Calculated properties

rhombohedral Li₂TaSbO₆ [R3, No. 146] by HSE06+D3(BJ) → calculated band gap 4.57 eV
trigonal Sn₄S₅Se₃ [P3m1, No. 156], +2.4% biaxial strain in the (0001) plane, other dimensions held by PBE+D3(BJ) → energy relative to the unstrained cell 11.50 meV/atom, mean in-plane stress, positive in tension 3.127 GPa
zinc-blende BP [F-43m] by DFT (PBE) → hole mass (harmonic mean over directions) 0.281 m_e
tetragonal Sc₂TiAlO₆ [P4/mmm, No. 123] by MACE-MPA-0 (machine-learned potential) → volume 10.7 Å³ per atom
cubic MgY₂S₄ [Fd-3m, No. 227], on the lattice of MgSc2S4 by hybrid DFT (HSE06) → calculated smallest direct gap 2.535 eV
orthorhombic Pb₃HfZr₂O₉ [Cmmm, No. 65] by HSE06@PBE → calculated band gap 3.55 eV
monoclinic manganese phosphorus trisulfide [C2/m, No. 12] by RPBE (remark: not the ground state) → net magnetic moment 0.99 μB per atom
monoclinic W₃MoSi₈ [P2/m, No. 10], +3% biaxial strain in the (010) plane by DFT (PBEsol) → density of states within about 0.4 eV of the Fermi level 0.164 states/eV per atom, energy relative to the unstrained cell 39.48 meV/atom, mean in-plane stress, positive in tension 14.70 GPa
tetragonal HfTaC₂ [P4/mmm, No. 123] by PET-OMAD-S (machine-learned potential) (remark: without LO-TO splitting) → highest zone-center phonon frequency 633 cm⁻¹
orthorhombic lithium orthotitanate [Cmcm, No. 63], +1% uniaxial strain along [001], other dimensions held by GLLB-SC (remark: doubtful) → hole mass (harmonic mean over directions) 2.548 m_e
tetragonal LaYAl₂O₆ [P4/mmm, No. 123], -1.6% uniaxial strain along [001] by DFT (PBEsol) → volume 10.3 Å³ per atom
monoclinic K₄AgAuBi₂ [C2/m, No. 12], +1% biaxial strain in the (100) plane, other dimensions held by DFT (PBE) → hole mass (harmonic mean over directions) 1.117 m_e, energy relative to the unstrained cell 0.553 meV/atom, mean in-plane stress, positive in tension 0.303 GPa